First-principles data

## ordered Sr0.2Ca0.8O (space group C2/m)
r²SCAN0 results
ion-clamped dielectric constant: 3.22
lowest optical phonon frequency ω_opt(Γ): 135 1/cm
ω_max(Γ) with LO–TO splitting: 573 1/cm

## Ba4Pt3O9 (space group P1)
r²SCAN0 results
ion-clamped dielectric constant: 4.40
lowest optical phonon frequency ω_opt(Γ): 47 1/cm
ω_max(Γ) with LO–TO splitting: 688 1/cm

## kesterite-type Cu2ZnSiTe4
r²SCAN results
ion-clamped dielectric constant: 10.97

## ordered Ga1.5Al0.5O3 (space group R-3)
r²SCAN results
ion-clamped dielectric constant: 3.75
lowest optical phonon frequency ω_opt(Γ): 144 1/cm
ω_max(Γ) with LO–TO splitting: 759 1/cm
average frequency of the IR-active modes: 331 1/cm